DFT results

r2SCAN gives RbHS (P21/m) (+0.75% biaxial strain in the (010) plane) (remark: without LO-TO splitting) a highest-frequency Γ mode without LO–TO splitting of 2657 1/cm. GAM predicts that LaIrPt (#187) (remark: without LO-TO splitting) has a highest-frequency Γ mode without LO–TO splitting of 180 1/cm. PBEsol gives LaPdGa2Si (#107) (remark: without LO-TO splitting) a highest-frequency Γ mode without LO–TO splitting of 339 1/cm. HSE06 predicts that AuSn2 (#58) (biaxially strained by +3% in the (010) plane) (remark: without LO-TO splitting) has a highest-frequency Γ mode without LO–TO splitting of 155 1/cm. PBEsol predicts that LuCoSi (#129) (remark: without LO-TO splitting) has a highest-frequency Γ mode without LO–TO splitting of 376 1/cm. BEEF-vdW gives TiNiAgAl (#216) (under an applied pressure of 8 GPa) (remark: without LO-TO splitting) a highest-frequency Γ mode without LO–TO splitting of 289 1/cm. PET-OMat-S (machine-learned potential) gives LaLuS2 (#160) (remark: without LO-TO splitting) a highest-frequency Γ mode without LO–TO splitting of 297 1/cm. PBEsol predicts that PtPdIn (#12) (shear strain of +1.8% between the [010] and [001] directions) (remark: without LO-TO splitting) has a highest-frequency Γ mode without LO–TO splitting of 192 1/cm. HSE06 gives SrMgTi2SnO8 (#8) (remark: without LO-TO splitting) a highest-frequency Γ mode without LO–TO splitting of 711 1/cm. PET-MAD-S 1.6 (machine-learned potential) predicts that SrInS2Cl (#12) (remark: without LO-TO splitting) has a highest-frequency Γ mode without LO–TO splitting of 314 1/cm. AM05 predicts that Mg2YAs2 (P-3m1) (remark: without LO-TO splitting) has a highest-frequency Γ mode without LO–TO splitting of 285 1/cm. PBEsol gives C40 VSi2 (#180) (+1.2% strain applied along the [11-20] axis) (remark: without LO-TO splitting) a highest-frequency Γ mode without LO–TO splitting of 427 1/cm. HSE06 gives Ti5Pd (P4/mmm) (remark: without LO-TO splitting) a highest-frequency Γ mode without LO–TO splitting of 282 1/cm. HISS+SOC predicts that Fr4ZnAs2 (#166) (fixed Fr4ZnP2 cell) (remark: without LO-TO splitting) has a highest-frequency Γ mode without LO–TO splitting of 340 1/cm. HISS predicts that Sr2CN2F2 (#164) (-1% strain applied along the [1-100] axis) (remark: without LO-TO splitting) has a highest-frequency Γ mode without LO–TO splitting of 2205 1/cm. PBEsol predicts that Ba4SbBiO (#107) (remark: without LO-TO splitting) has a highest-frequency Γ mode without LO–TO splitting of 242 1/cm. r2SCAN predicts that 3R delafossite YCuO2 (remark: without LO-TO splitting) has a highest-frequency Γ mode without LO–TO splitting of 678 1/cm. PET-OMAD-S (machine-learned potential) predicts that Li2AgSn (F-43m) (remark: without LO-TO splitting) has a highest-frequency Γ mode without LO–TO splitting of 337 1/cm. HSE06 predicts that tetragonal Pt2Si (shear strain of +3.6% between the [110] and [001] directions) (remark: without LO-TO splitting) has a highest-frequency Γ mode without LO–TO splitting of 352 1/cm. rVV10 gives Sc2CF2 (P-3m1) (remark: without LO-TO splitting) a highest-frequency Γ mode without LO–TO splitting of 634 1/cm. GAM gives In2Al2AsSb3 (#115) (fixed In2Al2PSb3 cell) (remark: without LO-TO splitting) a highest-frequency Γ mode without LO–TO splitting of 320 1/cm. PBEsol predicts that Ba2ZrPbO6 (Fm-3m) (-1% uniaxial strain along [111]) (remark: without LO-TO splitting) has a highest-frequency Γ mode without LO–TO splitting of 752 1/cm. LDA predicts that InGa3Te2S2 (#156) (remark: without LO-TO splitting) has a highest-frequency Γ mode without LO–TO splitting of 301 1/cm. r2SCAN predicts that MgAg2SiS4 (#111) (remark: without LO-TO splitting) has a highest-frequency Γ mode without LO–TO splitting of 498 1/cm.